Task: estimate the scalar-relativistic r²SCAN result for the Sc–Sc pair (neutral atoms, isolated) (interaction energy as a fraction of the bare internuclear repulsion, lowest state identified) (remark: not checked against measurements).
Answer: screening function φ(0.5 Å) 0.0712, screening function φ(0.6 Å) 0.0505, screening function φ(0.7 Å) 0.0350, screening function φ(0.8 Å) 0.0236, screening function φ(0.9 Å) 0.0167 and screening function φ(1 Å) 0.0123

Task: estimate the PBE0-D3(BJ)//ωB97X-D3(BJ) (ωB97X-V for some structures) result for the reactant complex of the gas-phase oxidative addition MoCp(CO)(NO) + SiH2Cl2 → Mo(SiH2Cl)CpCl(CO)(NO) (singlet) (remark: not checked against measurements).
Answer: enthalpy change from the free reactants at 298 K -183.5 kJ mol⁻¹